Calculations on Ti impurity at the coincidence-matched Ru(0001)/bilayer-graphene heterointerface (lowest-energy site, 1 solute per 0.82 nm² of interface area, 13:16 surface unit-cell matching, 13.9° relative rotation, graphene strains -1% and -1%) with r2SCAN+rVV10 (remark: an idealized interface, with no sites tried inside the graphene) yield a distance between the titanium solute and its closest carbon neighbor of 2.40 angstrom, a distance between the titanium solute and its closest ruthenium neighbor of 2.69 angstrom, a Bader charge on the Ti solute atom of 1.43 e, a Hirshfeld-projected local moment on the Ti impurity atom of 0.00 μ_B and a Voronoi volume of the Ti solute of 14.1 Å^3.